At the SCAN level, V_Ga (q = 0) in Al5Ga (P-3m1) (24-site supercell) shows a density of states within about 0.4 eV of the Fermi energy of 0.382 states/eV per atom.

At the hybrid DFT (HSE06) level, a (11-20) slab of Ga4InNAs4 (R3m) (5.9 Å thin film) shows an electron affinity of 4.30 eV.

According to hybrid DFT (HSE06), SnIn2Mg3O8 (Cm) has a calculated max. energy gap near EF of 3.019 eV and a calculated highest occupied to lowest unoccupied eigenvalue gap of 3.019 eV.

According to DFT (r2SCAN), a neutral Sc-on-Te antisite (site 2 of 3) in Sc4SiTe3 (P2/c) (32-atom cell) has an avg. 1NN radial relaxation around the defect (+ outward, − inward) of 0.017 Å and a maximum displacement of a host atom from its unrelaxed position of 0.685 Å.

At the hybrid DFT (HSE06) level, InRuZr6 (R-3) (remark: doubtful: it includes the strain energy of another functional's geometry) shows a formation energy from the elements of -0.27 eV/atom.

According to AM05, Rb2CdNiF6 (Fm-3m) (remark: not the ground state) has a largest on-site spin moment of 1.626 μB.

According to BEEF-vdW, Al8RhCoRu6 (Cmmm) (remark: doubtful) has a density of states within about 0.4 eV of the Fermi energy of 0.672 states/eV per atom.

At the DFT (r2SCAN) level, Ga3SiCP3 (Pm) shows a volume of 17.3 Å3/atom.